Formula; Symmetry; Case; Functional; Result
Al4PAs2Sb; Pm; +0.8% uniaxial strain along [001]; MACE-MPA-0 (machine-learned potential); "E(ε) − E(0) 0.440 meV atom⁻¹; uniaxial stress σ (positive in tension) 0.736 GPa"
monoclinic Na2CoSnO4; C2/m; -2% biaxial strain parallel to (001); PET-OMat-S (machine-learned potential); "E(ε) − E(0) 5.898 meV atom⁻¹; mean in-plane stress σ_∥ (positive = tensile) -4.184 GPa"
trigonal ordered In0.5Ga0.5Sb; P3m1; +1% biaxial strain parallel to (0001); CHGNet 0.3.0 (machine-learned potential); "E(ε) − E(0) 0.617 meV atom⁻¹; mean in-plane stress σ_∥ (positive = tensile) 0.322 GPa"
hexagonal ZnSe; -; (0001) plane strained biaxially by +3%, remaining dimensions unchanged; PET-MAD-S 1.6 (machine-learned potential); "E(ε) − E(0) 17.27 meV atom⁻¹; mean in-plane stress σ_∥ (positive = tensile) 3.802 GPa"
orthorhombic In2Ga3AlSb6; Pmm2; +1.2% biaxial strain parallel to (100); PET-MAD-S 1.6 (machine-learned potential); "E(ε) − E(0) 2.597 meV atom⁻¹; mean in-plane stress σ_∥ (positive = tensile) 1.104 GPa"
low quartz (SiO2); -; [0001] axis strained uniaxially by +1%; non-SCC DFTB (tight binding); "E(ε) − E(0) 0.274 meV atom⁻¹; uniaxial stress σ (positive in tension) 0.694 GPa"
orthorhombic TiSO5; Pnma; +1.6% biaxial strain parallel to (001); PET-OMAD-S (machine-learned potential); "E(ε) − E(0) 3.671 meV atom⁻¹; mean in-plane stress σ_∥ (positive = tensile) 2.695 GPa"
Mn2GaAlGe2; P4mm; -2.4% biaxial strain in the (110) plane; MACE-MPA-0 (machine-learned potential); "E(ε) − E(0) 12.12 meV atom⁻¹; mean in-plane stress σ_∥ (positive = tensile) -5.625 GPa"